{"compound": "C6H8N6O4", "space_group": "P-1", "method": "HSE", "computed band gap [eV]": 4.24}
{"compound": "Cr1 La2 Mg1 O6", "space_group": "C2/m", "method": "r2SCAN+U", "Néel temperature [K]": 13, "magnetic transition temperature (MFA) [K]": 16, "Weiss temperature θW [K]": -8.3, "magnon band width [meV]": 5.2, "fastest spin-wave speed [km s⁻¹]": 2.1, "minimum spin-wave velocity [km s⁻¹]": 1.3}